Simulation summary

[rev-vdW-DF2] isolated Ge adatom on clean β-Mo₂N(001) (remark: the same calculation in r2SCAN+rVV10 missed its lab check on barriers): hopping diffusion barrier in the easiest direction = 1.242 eV
[transition-state theory on HSE06-D3(BJ)//r2SCAN+rVV10] bare (1̄11) surface of monoclinic ZrO₂, reaction TiCl4 → TiCl3* + Cl* (dissociative adsorption), A_cell = 1.33 nm² (remark: r2SCAN+rVV10 missed its lab check on barriers): log10 of the rate constant of crossing the barrier in s⁻¹ (from the adsorbed state, 100 °C) = 8.5, log10 of the rate constant of crossing the barrier in s⁻¹ (from the adsorbed state, 200 °C) = 9.3, log10 of the rate constant of crossing the barrier in s⁻¹ (from the adsorbed state, 300 °C) = 9.8, log10 of the rate constant of crossing the barrier in s⁻¹ (from the adsorbed state, 400 °C) = 10.2
[DD-PBE0 on HSE06 geometries] monoclinic hafnium dioxide, Ti-Al pair (TiHf–AlHf), charge 0, spin 1/2, about C1 symmetry, nucleus: Hf with 7 O at 2.02 to 2.26 Å, 2.26 Å from the atom with the most spin (remark: a lower, rearranged state exists): net spin on the atom (in its Voronoi cell) = -0.009 electrons
[r2SCAN+rVV10] a (110) superlattice of perovskite BaTiO3 and BaZrO3, 3 and 1 cation planes in turn, stress-free, space group Pmm2 (remark: not checked against measurements): largest displacement of O from its ideal site = 0.09 Å
[DD-PBE0 on r2SCAN geometries] hafnium interstitial in hydrogenated silicon nitride glass (SiN:H), 20 at.% hydrogen, q = +2, midgap Fermi level, mean over the most stable site in each supercell (remark: not checked against measurements; the glass is a bond-switching model): solution energy (against a free Hf atom) = -5.65 eV
[r2SCAN meta-GGA] regular N atom near the interface of nitrided SiO2 on the polar faces of 4H-SiC, 1.0 Å into the 4H-SiC from interface 2, the C face, (000-1), of 4H-SiC against nitrided SiO2, total charge +1, reaction: H in a bond of the channel → H on the interface's N (remark: one path at one site in one model; the reactants have a lower arrangement; only H's modes are counted; not checked against measurements): zero-point correction to the forward barrier (with hydrogen) = -0.110 eV, zero-point correction to the forward barrier (with deuterium) = -0.078 eV, zero-point correction to the reverse barrier (with hydrogen) = -0.175 eV, zero-point correction to the reverse barrier (with deuterium) = -0.124 eV, zero-point correction to the reaction energy (with hydrogen) = 0.064 eV, zero-point correction to the reaction energy (with deuterium) = 0.045 eV
[LDA on PBEsol geometries] amorphous solid Ti₃₆Si₂₄C₄₀, rapidly cooled from the liquid state (remark: some light atoms bonded to each other; not fully relaxed; a learned potential made the glass): density of states at the Fermi level = 0.41 states/(eV atom)
[rev-vdW-DF2] adsorbate-free Ir(111) surface, ordered monolayer of the phosphonic acid C12H27O3P (R-PO(OH)2 → RPO3* + H2, R = dodecyl), coverage 4.49 molecules nm⁻², 2 per surface cell (remark: not checked against measurements): work function of the uncoated surface = 5.78 eV
[r2SCAN+rVV10] BCl₃ on hydroxylated MgO(111) (13.1 μ-OH per nm²), not dissociated, surface concentration 1.09E14 cm-2 (remark: a bond of the surface opens): shortest bond from adsorbate B to surface O = 1.36 Å, shortest hydrogen bond (O-H···Cl, from the surface's H to the acceptor) = 1.90 Å, largest change in B-Cl bond length on adsorption = 0.269 Å
[HSE06 ΔSCF] Si₄O₅N₂/Si(001) interface, Si atom (bonded to 1 O at 1.64 Å and 3 Si at 2.36 to 2.48 Å; 2.5 Å from the defect's centre; 1.1 Å into the Si from the interface) at a regular Si-Si bond with added F (charge -1; 1.0 Å into the Si from the interface) in a stack (remark: atoms' shifts narrowly missed their lab check; one small model of the interface; atoms move off their sites; a bond of the stack has broken; the frozen core made Si's shifts 12% too large in test molecules): core-level Si 2p binding-energy shift (relative to the mean line inside the Si without the defect) = 0.50 eV
[r2SCAN meta-GGA] ruthenium metal (Ru) in P6₃/mmc, no. 194, interstitial H paired with F sitting off-centre in the Ru vacancy, supercell of 96 sites, pair distance 3.98 Å, 1 shared host neighbour, F with 3 and H with 6 neighbouring Ru: shortest H-Ru distance = 1.85 Å
[PBE0-D3(BJ)/SMD//B3LYP-D4] aqueous cleavage of the Ge-Ge bond of Ge(OH)-Ge at a corner of a ten-atom germanium cage capped with H, as on a (111) face (a cluster model of germanium), by HF₂⁻, with 3 extra explicit water molecules and 1 M etchant, via an associative route (remark: this method missed its lab check; ωB97M-V's barriers for Ge and SiGe are far above those from measured etch rates): Gibbs energy barrier at 25 °C (largest rise from the reactants or any minimum reached first) = 133.8 kJ/mol, log10 of the Eyring rate per bond in s⁻¹ (25 °C, 1 mol/L of etchant) = -10.7